Q: What does r2SCAN+rVV10 give for Pca2₁ Hf₀.₅Zr₀.₅O₂ ((101) film, +3% biaxial strain, one Hf₁₆Zr₁₆O₆₄ SQS)?
A: The mean Born effective charge of Hf is 5.25 e, the mean Born effective charge of Zr is 5.34 e and the mean Born effective charge of O is -2.65 e.